crystal, symmetry, system, functional, remark, result
monoclinic Ba2Sr3Pd, "C2/m, no. 12", -, HISS, -, volume 52.6 Å³/atom
monoclinic TaNb2Se6H3, "Cm, no. 8", -, rVV10, -, m_h* (harmonic average over directions) 1.627 m_0; polycrystalline shear modulus in the Voigt-Reuss-Hill approximation 30.64 GPa; Hill-averaged Young's modulus 77.02 GPa; maximum zone-centre phonon frequency ω_max of the modelled cell 1216 cm⁻¹; enthalpy of mixing ΔH_mix from the R3m end members TaSe2H and NbSe2H -0.712 meV atom⁻¹; polycrystalline Poisson's ratio ν (Hill average) 0.257
trigonal Al3N2As, "P3m1, no. 156", -, HSEsol, -, calculated electronic band gap 0.00 eV
monoclinic La2Pb2SO3Cl2, "Pm, no. 6", -, HSE, -, formation energy per atom -2.15 eV per atom
rhombohedral ZrTi2NbN4, "R3m, no. 160", -, SOGGA, -, electronic density of states near the Fermi level (within about 0.2 eV) 0.402 states/eV per atom
tetragonal CaPtN, "P42/mmc, no. 131", "biaxial ε_∥ = +1.5%, (110) plane", GGA-PBEsol, -, lowest ω_opt(Γ) (< 0 if imaginary) 58.80 cm⁻¹
hexagonal MoN, "P63/mmc, no. 194", "biaxial ε_∥ = -1.2%, (10-10) plane", rev-vdW-DF2, -, electronic density of states near the Fermi level (within about 0.2 eV) 0.384 states/eV per atom
cubic LaCaAuAg, "F-43m, no. 216", -, HISS, -, lowest ω_opt(Γ) (< 0 if imaginary) 46.36 cm⁻¹
monoclinic RbPCl6, "C2/m, no. 12", -, GGA-PBEsol, -, formation energy per atom -1.01 eV per atom
Ti2InSb3, P-4m2, -, PET-OMAD-S (machine-learned potential), -, volume 21.3 Å³/atom
cubic AgCuZnAl, "F-43m, no. 216", -, HSE, -, stiffness matrix element C44 75.80 GPa; polycrystalline Poisson's ratio ν (Hill average) 0.353
orthorhombic VCo5, "Cmmm, no. 65", -, GGA-PBEsol, doubtful, electronic density of states near the Fermi level (within about 0.2 eV) 1.209 states/eV per atom; spin polarization around the Fermi energy -36.14 %; polycrystalline shear modulus in the Voigt-Reuss-Hill approximation 125.7 GPa; Hill-averaged Young's modulus 320.1 GPa; maximum atom-resolved spin moment 1.211 Bohr magnetons; polycrystalline Poisson's ratio ν (Hill average) 0.273
MgRhCu2, I-4m2, -, GGA-PBEsol, -, ρ(300 K) 8.0 μΩ-cm
monoclinic Cu2HgIn2SeS4, "Cm, no. 8", -, LDA, doubtful: it includes the strain energy of another functional's geometry, formation energy per atom -0.48 eV per atom
tetragonal MgCu2SiTe4, "I-42m, no. 121", -, r²SCAN, -, electron effective mass 0.35 m_0
hexagonal CoPd5, "P-62m, no. 189", -, HSE, "doubtful: the run may have ended in a false, metastable or unconverged electronic or spin state", magnetization M 0.67 μB/atom
monoclinic SrTiF5, "C2/c, no. 15", pressure: 1.5 GPa, GGA-PBEsol, without LO-TO splitting, highest Γ-point phonon frequency 581 cm⁻¹
GaAlPBi, Pmm2, -, GGA-PBEsol, without LO-TO splitting, highest Γ-point phonon frequency 382 cm⁻¹
orthorhombic Mg6La4AgAu, "Fmm2, no. 42", -, AM05, -, formation energy per atom -0.19 eV per atom
monoclinic BiSbSeTe2, "P2/m, no. 10", -, BEEF-vdW, -, volume 34.3 Å³/atom
rhombohedral LaScIn2O6, "R-3, no. 148", uniaxial strain ∥ [11-20]: -0.8%, r²SCAN, -, ε(0) 15.2
orthorhombic Cu3VS2Te2, "Cmm2, no. 35", -, GGA-PBEsol, -, formation energy per atom -0.42 eV per atom
tetragonal MoPt2Au, "P4/mmm, no. 123", in the MoPt2Cu lattice, SevenNet-l3i5 (machine-learned potential), -, lowest ω_opt(Γ) (< 0 if imaginary) 80.73 cm⁻¹
rock salt TaC, -, "ε = +3% along [111], all other strain components zero", HSE, without LO-TO splitting, highest Γ-point phonon frequency 542 cm⁻¹
rhombohedral H6O2ICl, "R3m, no. 160", -, HSE06+D3, doubtful: two programs disagree under rVV10, lattice constant c 20.40 angstrom
orthorhombic BaSrHgP2, "Cmc21, no. 36", -, MS-B86bl, -, formation energy per atom -0.91 eV per atom
tetragonal Ti4MoPt, "P4/mmm, no. 123", -, r2SCAN+rVV10, -, volume 15.9 Å³/atom
orthorhombic Ta2O5, "Cmmm, no. 65", -, HSE, -, lowest ω_opt(Γ) (< 0 if imaginary) -40.50 cm⁻¹
hexagonal SrMgNI, "P63mc, no. 186", -, r²SCAN, -, electron effective mass 0.23 m_0
TiCu3, P4/mmm, -, LDA, doubtful, volume 12.4 Å³/atom
Ta2Si3C4Ge, I-4m2, -3% biaxial strain in the (110) plane, HSE, -, "electronic density of states near the Fermi level (within about 0.2 eV) 0.409 states/eV per atom; average in-plane normal stress (+ tensile, − compressive) -8.016 GPa"
CuAu-ordered Al0.5Ga0.5N, -, -, GGA-PBEsol, -, maximum zone-centre phonon frequency ω_max of the modelled cell 700.6 cm⁻¹; enthalpy of mixing ΔH_mix from the F-43m end members AlN and GaN 1.484 meV atom⁻¹